1. Re interface diffusion at the Ru(0001) ∥ TiN(111) CSL interface (Ti termination), 16:13 surface unit cells, twist angle 13.9°, in-plane strain in TiN of 0.3% and 0.3%: r2SCAN (remark: this method missed its lab check; an idealized interface) activation energy including any defect formation (along [2-1-10]) 4.52 eV, activation energy including any defect formation (along [01-10]) 4.52 eV, activation energy in the easiest direction minus the bulk's -0.77 eV, activation energy in the easiest direction minus the bulk's, plus the segregation energy -0.83 eV
2. wurtzite ZnO, V_Zn–Ag_Zn, total magnetic moment 2 μB for q = +1 and 1 μB for q = 0: DD-r²SCAN (remark: the spin is unsure; the carrier changes its orbital on the way; from an extrapolated curve; such barriers missed their lab check, and real ones can be far lower) classical capture barrier from the configuration-coordinate curves (hole capture at charge 0) 0.00 eV
3. one additional Br atom incorporated in an amorphous Ru₅₀Ta₅₀ matrix, mean across supercells, equilibrium occupancy θ = 0.5 at the most stable site, ideal Br₂ gas: r2SCAN (remark: not checked against measurements; a site's energy may be too low, if the glass itself settled; a most stable site has a host atom moved to another place, and a lower one may have been missed; a learned potential made the glass) log10 of the gas pressure in bar (25 °C) 66.2, log10 of the gas pressure in bar (100 °C) 54.8, log10 of the gas pressure in bar (400 °C) 34.5
4. BP (space group F-43m) doped with Ge to 2.7×10²¹ cm⁻³ (6.25% substitution of B), without spin-orbit coupling, periodic arrangement of neutral dopant atoms, undoped bulk r2SCAN cell dimensions: TASK on r²SCAN geometries (remark: not checked against measurements) band velocity relative to the undoped band's (corrected for the array's band folding, at the Fermi surface) 1.02, spectral weight kept by the unfolded band (at the Fermi surface) 88 %, share of the band on Ge (at the Fermi surface) 8.2 %, share of the band on the replaced atom before doping (at the Fermi surface) 2.3 %